Simulation summary

formula	symmetry	system	functional	remark	average electron effective mass [m₀]	experiment
lutetium tantalate	Cmmm	-	WC	doubtful	0.87	-
cubic tungsten(VI) oxide	-	+1% biaxial strain in the (001) plane	GGA-PBEsol	doubtful	0.23	unstrained WO3 (P21/c): electron mass = 0.9 m_e (298 K, approximate value)
In$_{2}$Sn$_{2}$O$_{7}$	Fd$\bar{3}$m	at 6 GPa	GGA-PBEsol	-	0.16	-
InGa$_{2}$AlO$_{6}$	R3	+3% uniaxial strain along [1-100], other dimensions held	GGA-PBEsol	-	0.23	-
CuBiF$_{4}$	R$\bar{3}$m	at 7.5 GPa	GGA-PBE	-	1.02	-
LiAgN2O4	Cm	-	PBE+D3(BJ)	doubtful	3.70	-
Au3TaS2Te2	Cmm2	-2.4% biaxial strain in the (010) plane	SCAN	-	0.24	-
edgarbaileyite (Hg$_{6}$Si$_{2}$O$_{7}$)	-	-	PBE+D3(BJ)	-	0.66	-
wurtzite cadmium telluride	-	-0.5% uniaxial strain along [1-100]	GGA-PBEsol	-	0.06	unstrained CdTe (zincblende, F-43m): electron mass = 0.11 m_e (300 K)
MgZnW2O8	P2	-2% biaxial strain in the (001) plane	GGA-PBEsol	-	2.04	-
orthorhombic strontium stannate	Pnma	-	r²SCAN	-	0.36	-
YBiIn$_{2}$O$_{6}$	P$\bar{3}$m1	+4.5% biaxial strain in the (0001) plane	GGA-PBEsol	-	0.61	-
ZrSnS2Se2	P3m1	-	GGA-PBE	-	0.45	-
Ba$_{2}$SrSn$_{3}$O$_{9}$	P4/mmm	-	r²SCAN	-	0.21	-
Cs$_{2}$Pb$_{2}$Cl$_{3}$Br$_{3}$	Pmmm	+2.4% uniaxial strain along [010], other dimensions held	GGA-PBEsol	-	0.21	-
WMo$_{3}$S$_{3}$Se$_{5}$	P3m1	-2.4% biaxial strain in the (0001) plane	GGA-PBEsol	doubtful: the gap is so narrow that the bands may be inverted	0.56	-
PbHgSe$_{2}$	Cm	-	mBJ	-	0.48	-
PbAl$_{2}$HfO$_{6}$	R32	-	r²SCAN	-	0.90	-
ordered Mg$_{0.6}$Zn$_{0.4}$O	R$\bar{3}$m	-	GGA-PBE	-	0.32	-
Sn3GeO4	Cm	at 4 GPa	LDA	-	0.26	-
cubic BTO	Pm$\bar{3}$m	-	GGA-PBEsol	-	0.57	BaTiO3 (P4mm): electron mass = 6.5 m_e
alpha-calcium pentafluoroaluminate	C2/c	+1.5% shear strain between [001] and [010]	GGA-PBE	-	0.57	-
ordered Zr$_{0.25}$Ti$_{0.75}$O$_{2}$	Cm	+2.4% biaxial strain in the (100) plane, other dimensions held	GFN1-xTB (tight binding)	doubtful	3.64	-
MgZn3O4	Amm2	+2% uniaxial strain along [100]	GGA-PBE	-	0.22	-
ScGe$_{2}$SbTe$_{5}$	P3m1	+2.4% biaxial strain in the (0001) plane	GLLB-SC	-	0.50	-
barium calcium tungstate	I4/m	-4.5% biaxial strain in the (110) plane	r²SCAN	doubtful	0.84	-
ordered InP$_{0.75}$As$_{0.25}$	Cm	+1.5% biaxial strain in the (001) plane, other dimensions held	rSCAN	-	0.05	-
silicon carbide	P6$_{3}$mc	+1.6% biaxial strain in the (0001) plane	GGA-PBE	doubtful: the result may have an error that comes from the set-up or the analysis	0.47	unstrained SiC (phase not stated): electron mass = 0.6 m_e (mean value)
Pb$_{2}$Sc$_{2}$Se$_{5}$	P$\bar{3}$m1	-	rev-vdW-DF2	doubtful: the gap is so narrow that the bands may be inverted	1.05	-
MgSnO$_{2}$	P4mm	-	LDA	-	0.48	-
Sr$_{2}$ZrSnO$_{6}$	I4/m	-	r²SCAN	-	0.54	-
CsSbP$_{2}$O$_{8}$	P$\bar{3}$	+1.6% uniaxial strain along [0001], other dimensions held	GGA-PBEsol	-	1.05	-